NbFeSr2O6 (space group No. 12), under uniaxial strain of +1.2% in the [010] direction by HSE06 hybrid DFT (remark: not the ground state) -> net spin moment 0.5 Bohr magnetons per atom
Al4Co2Sc3 (space group No. 174), in the ferromagnetic phase by PBEsol+SOC -> net spin moment 0.1 Bohr magnetons per atom
CrS (space group No. 194) by HSE06 hybrid DFT (remark: not the ground state) -> net spin moment 1.7 Bohr magnetons per atom
CdMnSrP (space group No. 129), in the unit cell of SrMnZnP by r2SCAN meta-GGA -> net spin moment 0.5 Bohr magnetons per atom
Mn2Rh3Sb (space group P-3m1), +3% biaxial strain in the (0001) plane by DFT (PBEsol) -> net spin moment 1.6 Bohr magnetons per atom
Mn2N (space group No. 162) by r2SCAN+rVV10 -> net spin moment 1.7 Bohr magnetons per atom
ZnMn2W (space group No. 123) by HSE06 hybrid DFT -> net spin moment 1.4 Bohr magnetons per atom
Ni3FeS4 (space group No. 215), +3% (001) biaxial strain, out-of-plane dimension fixed by DFT-LDA -> net spin moment 0.1 Bohr magnetons per atom
AgCoRuV (space group No. 47) by DFT-LDA -> net spin moment 0.2 Bohr magnetons per atom
GaIr4Mn3 (space group No. 47), -2.4% (001) biaxial strain, out-of-plane dimension fixed by r2SCAN meta-GGA -> net spin moment 1.2 Bohr magnetons per atom
CoIr2Mo (space group No. 38) by DFT (PBEsol) -> net spin moment 0.1 Bohr magnetons per atom
AlMnLa2O6 (space group No. 148) by r2SCAN meta-GGA -> net spin moment 0.4 Bohr magnetons per atom
Sr3Cu2Fe2O5Se2 (space group I4/mmm) by TASK -> net spin moment 0.7 Bohr magnetons per atom
AlAgPtRu (space group No. 216) by MVS -> net spin moment 0.2 Bohr magnetons per atom
Ni2LaS4 (space group No. 88), ferromagnetic (001) sheets with alternating magnetization by r2SCAN meta-GGA -> net spin moment 0.0 Bohr magnetons per atom
ZrVS2Se2 (space group No. 12) by r2SCAN+D3(BJ) -> net spin moment 0.2 Bohr magnetons per atom
VMo3S8 (space group No. 187), (0001) in-plane biaxial strain of -0.75% by HSE06+D3(BJ) -> net spin moment 0.1 Bohr magnetons per atom
CsTlMnCl4Br2 (space group I-4m2) by HSE06 hybrid DFT -> net spin moment 0.3 Bohr magnetons per atom
C4H8CuN2O4 (space group No. 14), under 6 GPa pressure by vdW-DF-cx -> net spin moment 0.1 Bohr magnetons per atom
Y2CoNi4Si3 (space group P-4m2) by r2SCAN meta-GGA -> net spin moment 0.2 Bohr magnetons per atom
Pb2ZnFeO6 (space group No. 146), under uniaxial strain of -1.5% in the [0001] direction by DFT (PBEsol) -> net spin moment 0.4 Bohr magnetons per atom
VSi4C5 (space group No. 160) by r2SCAN meta-GGA -> net spin moment 0.1 Bohr magnetons per atom
Al6CrTi (space group No. 123) by DFT (PBEsol) -> net spin moment 0.2 Bohr magnetons per atom
TiZrCr2N4 (space group No. 12), all spins aligned parallel by DFT-LDA -> net spin moment 0.5 Bohr magnetons per atom